Calculated properties

compound  space group  case  method  remark  result
Hf/Ta(110) (single adatom)  -  -  transition-state theory on PBEsol with r2SCAN+rVV10's prefactor  the same calculation in r2SCAN+rVV10 missed its lab check on barriers  rate per path of hopping in the easiest direction (25 °C) 950000 s⁻¹; rate per path of hopping in the easiest direction (100 °C) 1.7e+07 s⁻¹; rate per path of hopping in the easiest direction (250 °C) 4.6e+08 s⁻¹; rate per path of hopping in the easiest direction (400 °C) 2.8e+09 s⁻¹
amorphous mixed oxide of indium, gallium and zinc in the atomic proportions 1:3:6  -  O atom (bonded to 1 Ga and 2 Zn; 3.01 Å from the defect) at an O vacancy (charge +2; the missing O was bonded to 1 Ga and 2 Zn; nearest metals Ga at 1.8 Å, Zn at 2.6 Å, Zn at 3.0 Å, Zn at 3.3 Å and Zn at 3.5 Å)  r2SCAN  not checked against measurements; a learned potential made the glass; includes a lasting rearrangement of the glass; without the cell's charged background, about 0.2 eV higher per unit of positive charge; with the core hole its sign may differ  initial-state O 1s binding-energy shift (relative to its element's mean in the defect-free film) -0.26 eV; initial-state O 1s binding-energy shift (relative to the same atom without the defect) 0.00 eV
Ca₂InN  No. 63  r2SCAN structure, axes a < c < b  PBEsol  -  ballistic conductance per area (across the (001) plane) 0.224 ×10¹⁵ S/m²; ballistic conductance per area (across the (100) plane) 0.354 ×10¹⁵ S/m²; ballistic conductance per area (across the (010) plane) 0.0339 ×10¹⁵ S/m²; ballistic conductance per area (across the (110) plane) 0.349 ×10¹⁵ S/m²; ballistic conductance per area (across the (101) plane) 0.330 ×10¹⁵ S/m²; ballistic conductance per area (across the (011) plane) 0.220 ×10¹⁵ S/m²
the Σ13 (31-40)[0001] symmetric tilt grain boundary in hcp Ti  -  -  r2SCAN  not checked against measurements; r2SCAN puts another bulk phase lower; a lower structure may exist; the boundary is a wide layer; the boundary was relaxed in a higher electronic state  work of separation to the crystal's plain, relaxed faces 3.58 J/m²
electron-induced dipolar dissociation of gaseous AsCl₂(SH) into Cl⁻ and AsCl(SH)⁺  -  -  ωB97M-V//ωB97X-D3(BJ)  not checked against measurements  thermochemical threshold energy at 0 K 7.50 eV
Ge(100)-(2×1), with one H on each dimer atom  -  etch step (*Ge)2(*GeH)GeH + HF(g) + HF(g) → (*Ge)2(*GeH)GeF + HF(g) + H2(g) (HF replacing H, with a second HF as the proton's relay), 1.28 nm² cell  HSE06-D3(BJ)//r2SCAN+rVV10 with a CCSD(T) cluster correction  not checked against measurements  co-adsorption energy of both molecules before reaction (negative if bound) -0.40 eV; reaction energy (from the separated reactants to the separated products) -0.22 eV; reaction energy (from the separated reactants to the adsorbed products, before desorption) -0.74 eV; desorption energy of both gaseous products 0.53 eV
the gas-phase dissociative electron attachment e⁻ + Sc(OMe)2 → Sc(OMe) + OCH3⁻  -  -  B2GP-PLYP-D3(BJ)//ωB97X-D3(BJ)  not checked against measurements; spin-contaminated  thermochemical threshold energy at 0 K 3.21 eV
dipalladium silicide  No. 189  0.2 at.% excess Pd  RPBE + transition-state theory with r2SCAN vibrations  the same calculation in r2SCAN missed its lab check on diffusion in compounds; a lower path may exist; may not be converged with the cell's size; the crystal distorts easily, so it may depend on the cell  Arrhenius activation energy at 300 °C of the net-transport (not tracer) diffusivity of Si (in the basal plane) 1.95 eV
ZnInGaO4  R3m  P on Zn's site, ordered model, charge +3, no free-carrier scattering, 1e20 defects/cm³, averaged over directions  PBEsol (partly with r2SCAN force constants) + T-matrix and Boltzmann transport  the same calculation in r2SCAN missed its lab check on dopants that give free carriers; the defect's scattering is probably a little low; the real, disordered material conducts heat much less well; probably a little high, from the phonon mesh  reduction of the lattice thermal conductivity at 300 K 30 %; added thermal resistivity at 300 K 19 m K/kW
(211) twin boundary in rutile TiO2  -  -  HSE06  not checked against measurements; may depend on the cell's size  work of separation 1.39 J/m²
bare Pt(111)  -  reaction HfCp2Cl2 → C10H9Cl2Hf* + H* (by C-H scission; HfCp2Cl2 = dichlorobis(cyclopentadienyl)hafnium), 1.07 nm² cell  r2SCAN+rVV10  this method missed its lab check on barriers; a lower path may exist; a lower, reacted state exists; its electronic state is in doubt  activation barrier (from the adsorbed state) 0.44 eV
clean molybdenum (110) versus OH-terminated amorphous SiO₂ (4.1 OH/nm²)  -  initial uptake of tricarbonyl(cycloheptatriene)molybdenum after the inhibitor 3-hexyne (100 Pa; a layer with a one-molecule gap in each cell wherever it stays), precursor at 10 Pa  transition-state theory on r2SCAN+rVV10 (no better than guessing on published processes)  this method missed its lab check on sticking probabilities; first steps on ideal surfaces, not a film's selectivity; one patch of a glass that a learned potential made; the slab has a lower form; this approach missed its lab check on selectivity; uptake on Mo(110) is rough; uptake on SiO2 may be too low  log10 of the uptake rate on Mo(110) over that on SiO2 (150 °C) 6.4
C2H5 adsorbed on Al-terminated θ-CuAl2(001) precovered with 10.9 N per nm²  -  1.46 nm² cell  RPBE//rev-vdW-DF2  the same calculation in rev-vdW-DF2 missed its lab check on clean surfaces; the surface itself rearranges; may include a further rebuilding of the surface  formation energy (against CH4(g) and H2(g)) 1.70 eV; change in adsorption energy from the clean surface (positive if weaker) 0.34 eV
solid-to-gas transition of MoOF₄  -  chain structure, space group P21/c, 8 formula units per primitive cell  PBE0-D4//rev-vdW-DF2  the same calculation in rev-vdW-DF2 missed its lab check on differences between like compounds  static sublimation energy (no vibrations) 65.4 kJ/mol; sublimation enthalpy at 298 K 60.7 kJ/mol; D4 dispersion part of the static sublimation energy 41.5 kJ/mol
phosphorus-doped oxide (PSG) with 1 P per 8 Si (Si₃₂P₄O₇₄ cell)  -  reaction Si-O + H2 → Si-H + H-O of one molecule with one Si-O bond, at one 1.63 Å bond picked as typical, with the attacked Si bonded to 4 O, and the leaving O to 2 Si at an angle of 130° to the bond  rev-vdW-DF2 on r2SCAN+rVV10 geometries  barely checked against measurements; the glass is a bond-switching model; probably about 0.2 eV too low, to judge by coupled cluster on molecules  transition-state energy (relative to the free gas and the empty glass) 2.56 eV; activation barrier (from the molecule's lowest state beside the bond) 2.69 eV
wurtzite AlN alloyed with Y at 16.7% of cation sites, with Y filling contiguous (0001) planes in turn  -  stress-free, Al40Y8N48 cell, single domain  HSE06  not checked against measurements  piezoelectric constant e33 1.33 C/m²; piezoelectric constant e31 -0.46 C/m²; piezoelectric constant e15 -0.60 C/m²; piezoelectric constant e31,f of a clamped film -0.95 C/m²
Co(CO)₃(NO) adsorbed on the clean Mo(110) surface  -  coverage 0.89 per nm², intact  vdW-DF2  the same calculation in r2SCAN+rVV10 missed its lab check  adsorption energy (negative if bound) -3.12 eV
titanium mononitride  No. 225  Hᵢ, another low site, H next to 1 N, 1.00 Å from the nearest ideal N site  r2SCAN  not checked against measurements  relative energy (above r2SCAN's most stable site, which has H next to 4 Ti and 4 N; without zero-point energy) 0.14 eV
zirconium mononitride  No. 225  platinum impurity atoms dissolved, rich limits set by the pure elements or spontaneous vacancies, ignoring other compounds  optB86b-vdW on r2SCAN geometries  not checked against measurements  equilibrium activation energy of diffusion as an interstitial, from its most stable site (Zr-rich) 7.84 eV; equilibrium activation energy of diffusion as an interstitial, from its most stable site (N-rich) 7.78 eV
Si(100)-(2×1), with one H on each dimer atom  -  band of the bend of CH bonded to two C and Ru (mixed with the C-C stretch of CH bonded to two C and Ru; the 3rd highest in wavenumber of 6 such; 2 modes per cell) at the reacting site after the step Si-H* + RuCp2 → Si-Ru(C5H5)* + CpH, 1.2 nm² cell  r2SCAN+rVV10  the product may have lower forms  harmonic wavenumber (intensity-weighted mean) 1067 cm-1
low-cristobalite SiO₂(101) carrying 4.9 single (Q³) SiOH groups per 100 Å²  -  reaction O-H* + TiI4 → O-TiI3* + HI (first ligand exchange), 1.63 nm² cell  HSE06-D3(BJ)//r2SCAN+rVV10  r2SCAN+rVV10 missed its lab check on barriers  activation barrier (from the adsorbed state) 0.71 eV; transition-state energy (relative to the separated reactants) -0.30 eV; reverse barrier (from the adsorbed products) 0.78 eV; overall barrier (largest rise from any state to a later one, desorption included) 0.71 eV
3C-SiC (F-43m) with N on 1.56% of the C sites (7.6×10²⁰ cm⁻³)  -  periodic array of neutral dopants, at the undoped r2SCAN lattice, no spin-orbit coupling  HSE06 on r2SCAN geometries  this method missed its lab check  optical effective mass (undoped host with as many electrons in rigid bands) 0.335 m_e; unscreened plasma energy (undoped host with as many electrons in rigid bands) 1.76 eV
amorphous organosilica (SiCOH) with a quarter of its siloxane linkages replaced by Si-CH₂-Si (represented by Si₃₂C₁₆O₄₈H₃₂)  -  reaction Si-C + H2 → Si-H + H-C of one molecule with one Si-C bond, at one 1.88 Å bond picked as typical, with the attacked Si bonded to 2 O and 2 C, and the leaving C to 2 H and 2 Si at angles of 107°, 108° and 118° to the bond  PBE0-D3(BJ) on r2SCAN+rVV10 geometries  the glass is a bond-switching model  computed gap of the cell at Γ (before the molecule comes) 7.13 eV; computed gap of the cell at Γ (with the molecule beside it, before it reacts) 7.18 eV; computed gap of the cell at Γ (at the transition state) 6.10 eV; computed gap of the cell at Γ (in the product) 7.15 eV
the gas-phase dissociative electron attachment e⁻ + FeCl(CO)2 → Fe(CO)2⁻ + Cl  -  -  CCSD(T)//ωB97X-D3(BJ)  not checked against measurements; a ground state's spin is unsure  thermochemical threshold energy at 0 K 3.15 eV
a-HfO₂ with a surface OH coverage of 6.7 per nm²  -  reaction O-H* + HfCp(NMe2)3 → O-Hf(C5H5)(NMe2)2* + HNMe2 (HfCp(NMe2)3 = (cyclopentadienyl)tris(dimethylamido)hafnium) at a full inhibitor layer of butanethiol (bound by BuSH + OH* → C4H9S* + H2O; 3.3 per nm²), 1.19 nm² cell, gas at 10 Pa  transition-state theory on HSE06-D3(BJ)//r2SCAN+rVV10  not checked against measurements; one patch of a glass that a learned potential made; with estimated vibrations  log10 of the rate constant of the reaction from the adsorbed state in s⁻¹ (250 °C) -3.1
reaction CH2C* → CH2* + C* on Sc/Si-terminated ScSi(010) (axes c < a < b)  -  -  optB88-vdW//rev-vdW-DF2  not checked against measurements; the program warned about an electronic state  reaction energy (each species adsorbed separately) 0.95 eV
α-aluminium oxide  -  V_Al-C_Al associate, charge -1, spin 1/2, about C1 symmetry, nucleus: O with 4 Al at 1.86 to 2.05 Å, 2.32 Å from the atom with the most spin  PBEsol on HSE06 geometries  -  isotropic ¹⁷O hyperfine coupling a -15.8 MHz; axial ¹⁷O hyperfine coupling b (A∥ = a + 2b) -19.0 MHz; quadrupole coupling eQVzz/h of ¹⁷O 2.81 MHz; net spin on the atom (in its Voronoi cell) 0.116 electrons
Sr2Nb5O9  P4/mmm  r2SCAN structure  r2SCAN + Boltzmann transport with a constant mean free path  not checked against measurements  transverse orbital magnetoresistance Δρ/ρ (averaged over three axes, with field times mean free path at 100 T nm) 0.89 %; transverse orbital magnetoresistance Δρ/ρ (averaged over three axes, with field times mean free path at 1000 T nm) 49 %; longitudinal orbital magnetoresistance Δρ/ρ (averaged over three axes, with field times mean free path at 100 T nm) 0.12 %; longitudinal orbital magnetoresistance Δρ/ρ (averaged over three axes, with field times mean free path at 1000 T nm) 1.1 %
amorphous Ga2O3  -  Ga atom (bonded to 4 O at 1.83 to 1.90 Å) (the higher in coupling of 2 such), defect-free, quenched sample 1  HSE06 on r2SCAN geometries  such values missed their lab check; a learned potential made the glass  quadrupole coupling C_Q of ⁷¹Ga -21.2 MHz
wurtzite Al0.83Sc0.17N with La on 2.08% of the cation sites  -  stress-free, one quasi-random Al39Sc8LaN48 cell  r2SCAN+rVV10  -  volume per cation site 22.26 Å³; c/a ratio 1.578; mean internal parameter u 0.3861
SiF₂Cl + Cl⁻ channel of DEA to gaseous SiF₂Cl₂  -  -  B2GP-PLYP-D3(BJ)//ωB97X-D3(BJ)  not checked against measurements  thermochemical threshold energy at 0 K 1.33 eV
rhodium monosilicide  No. 62  Oᵢ diffusion, in the fastest direction, along [010]  r2SCAN+rVV10 + harmonic transition-state theory on rescaled r2SCAN geometries and vibrations  not checked against measurements; rough, as the barrier is comparable to kT  log10 of the diffusivity in m²/s (100 °C) -8.1; log10 of the diffusivity in m²/s (400 °C) -7.4; log10 of the diffusivity in m²/s (800 °C) -7.1; activation energy of diffusion (Arrhenius slope at 400 °C) 0.12 eV; log10 of the diffusion prefactor D0 in m²/s (400 °C) -6.5